Computed values

[DFT-r2SCAN] CaScNi2Al4 (Amm2), point defect Y_Ca, 1 in 4: energy of substitution = -0.9 eV
[DFT-r2SCAN] La6BiSe5 (C2/m), (010) face, 13.0 Å film: surface energy σ = 0.9 J/m²
[r2SCAN+rVV10] PtCoO2 (R-3m), Zn substituting for Co, 1 in 7: energy of substitution = 0.4 eV
[vdW-DF2] AsP (P2_1/m), two-dimensional (2D) nanosheet, 1 layer: CBM depth below vacuum = 4.1 eV
[DFT-r2SCAN] delafossite silver indium oxide (R-3m), point defect Ru_Ag, 1 in 7: cell parameter a = 3.282 Å, cell parameter along the c axis = 18.95 Å, average bond length at the dopant site (2 nearest neighbors) = 1.988 Å, relative variation of the volume per atom = -0.115 %
[HSEsol] In2B2As3Sb (Cm), (010) face, 9.3 Å film (remark: doubtful: this k-mesh is coarse for a metal): CBM depth below vacuum = 4.2 eV
[PBEsol+DMFT] Mg2VBr6 (C2/m): maximum PM-phase persistent d-shell moment = 2.989 Bohr magnetons, largest equal-time local magnetic moment of any d shell = 3.073 Bohr magnetons
[DFT-r2SCAN] Mn2V3O8 (C2/m): density of states within about 0.4 eV of the Fermi energy = 0.296 states/eV per atom, spin polarization ratio near the Fermi energy = 98.24 %, highest spin magnetic moment among all atomic sites = 4.235 Bohr magnetons
[SevenNet-0 (machine-learned potential)] Mg3In (P6_3/mmc), point defect V_Mg[0], 24-atom cell, In-rich: defect formation enthalpy ΔHf = 0.3 eV
[HISS] Zr3PdCu2Al3 (P31m), point defect Cu_Al[0], 27-atom cell: density of states within about 0.4 eV of the Fermi energy = 0.475 states/eV per atom
[DFT-PBEsol] LaScC (Pmmn), point defect V_C[0], 36-atom cell, from the pure elements: defect formation enthalpy ΔHf = 1.1 eV
[DFT-r2SCAN] TaPd (P4/mmm), (110) surface, 5.9 Å film: calculated E_gap = 0.0 eV
[DFT (LDA)] NaAuS (P6_3/mmc), point defect V_S[0], 24-atom cell (remark: doubtful): total spin moment per cell = 0.001 Bohr magnetons
[r2SCAN+SOC] HfTa2Nb2C5 (C2/m), (001) face, 10.0 Å film: electron work function = 3.8 eV
[DFT-PBEsol] Ti5VC3 (Cmmm), point defect W_V, 1 in 4: density of states within about 0.4 eV of the Fermi energy = 0.635 states/eV per atom
[PBEsol+D3] Ag3Sn, (0001)-cut slab, about 7 Å thick, with Bi for the outermost Sn (remark: doubtful): electron work function = 4.4 eV
[DFT (LDA)] NbTe5 (Cmcm): density of states within about 0.4 eV of the Fermi energy = 0.495 states/eV per atom
[DFT-r2SCAN] Pd12AuSn3 (P4/mmm), point defect Co_Pd (site 2 of 5), 1 in 24: cell parameter a = 4.000 Å, cell parameter along the c axis = 15.84 Å, average bond length at the dopant site (12 nearest neighbors) = 2.784 Å, relative variation of the volume per atom = -0.428 %
[DFT-PBEsol] AlGaN2 (P3m1), point defect V_Ga[0] (site 2 of 2), 32-atom cell, from the pure elements (remark: doubtful): defect formation enthalpy ΔHf = 7.4 eV
[BLYP] Ca3Al2Ge4 (C2/m) (remark: doubtful: it includes the strain energy of another functional's geometry): heat of formation = -0.6 eV/atom
[DFT-HSE06] Y3RhPd2InSn2 (Amm2), (110) surface, 3.6 Å film (remark: doubtful: it includes the strain energy of another functional's geometry): surface energy σ = 1.3 J/m²
[vdW-DF3-opt2] Y3TaPt12 (P4/mmm), point defect Ta_Y[0] (site 2 of 2), 32-atom cell: density of states within about 0.4 eV of the Fermi energy = 0.342 states/eV per atom
[rev-vdW-DF2] As2SSe2 (R-3m), neutral As-on-S antisite, 35-atom cell, from the pure elements: defect formation enthalpy ΔHf = 1.2 eV
[BEEF-vdW] TaNb3Al12 (P2/m), point defect Nb_Al[0] (site 6 of 6), 32-atom cell, from the pure elements (remark: doubtful: it includes the strain energy of another functional's geometry): defect formation enthalpy ΔHf = 1.3 eV
[DFT-PBEsol] Mo2Co3Si4 (Imm2), (100) face, 7.7 Å film: surface energy σ = 2.3 J/m²
[HSE03] Zr2S3Se (C2/m), two-dimensional (2D) nanosheet, 1 layer: calculated direct gap Eg,dir = 1.503 eV
[DFT-r2SCAN] SrSnO3 (Cmcm), (110) surface, 9.2 Å film: surface energy σ = 1.2 J/m²
[N12] ScPtPdNi (Pmmm), point defect V_Ni[0], 32-atom cell: density of states within about 0.4 eV of the Fermi energy = 0.885 states/eV per atom, spin polarization ratio near the Fermi energy = -1.48 %, total spin moment per cell = 0.184 Bohr magnetons, highest spin magnetic moment among all atomic sites = 0.027 Bohr magnetons
[DFT-r2SCAN] Cu4ZrS4 (I-42m), (001) face, 16.0 Å film: E_vac − E_VBM = 6.0 eV
[GAM] cubic magnesium peroxide, point defect Br_Mg, 1 in 8: total spin moment per cell = 2.998 Bohr magnetons, highest spin magnetic moment among all atomic sites = 0.941 Bohr magnetons
[SevenNet-l3i5 (machine-learned potential)] Ti3Se (I-4): compression modulus = 109 GPa
[r2SCAN+D3(BJ)] magnesium orthovanadate (Mg3V2O8) (Cmce), point defect Ag_Mg (site 2 of 2), 1 in 6: total spin moment per cell = 1 Bohr magnetons, highest spin magnetic moment among all atomic sites = 0.472 Bohr magnetons